At the LDA on r2SCAN+rVV10 geometries level, substitutional Al_Zr defect at the (100) 180° domain wall of Pca2_1 ZrO2 (tetragonal motif maintained across the boundary, polar layers not offset, defect with charge -1 at (0, 0, 0) in the paraelectric parent cell, 51 Å² of boundary per defect) (remark: not checked against measurements; uncorrected for its images' field, which can attract the wall) shows a magnitude of the defect energy difference between the two domains of 0.007 eV.
According to r2SCAN+rVV10, Si in place of Hf paired with a vacancy of O at the 180° domain wall on (100) in polar orthorhombic (Pca21) Hf0.5Zr0.5O2 (with the tetragonal pattern reversed and the polar layers in register, cations ordered in planes that alternate along c, charge 0, defect at (0, 0, 0) and (0.25, -0.25, 0.25) of the non-polar parent's cell, 3-fold O site, one defect per 51 Å² of wall) (remark: not checked against measurements; the defect partly reverses its neighbours) has a magnitude of the defect energy difference between the two domains of 0.032 eV.
According to r2SCAN on r2SCAN+rVV10 geometries, Gd replacing a host Hf atom at the head-to-tail 90° domain wall lying in the (011) plane of orthorhombic Hf0.5Zr0.5O2 (Pca2_1, No. 29) (a twin that exchanges b and c, by the operation (a,c,b), cations ordered in planes that alternate along a, charge -1, defect at (0, 0, 0) of the non-polar parent's cell, one defect per 75 Å² of wall) (remark: not checked against measurements; the periodic cell distorts the wall's potential step; uncorrected for its images' field, which can attract the wall) has a magnitude of the defect energy difference between the two domains of 0.001 eV.
According to LDA on r2SCAN+rVV10 geometries, a vacancy of O at the head-to-tail 90° domain wall on (011) in polar orthorhombic (Pca21) HfO2 (a twin that exchanges b and c, by the operation (a,c,b), charge 0, defect at (0.25, 0.75, 0.25) of the non-polar parent's cell, O site 3-fold in one domain and 4-fold in the other, one defect per 74 Å² of wall) (remark: not checked against measurements) has a magnitude of the defect energy difference between the two domains of 0.243 eV.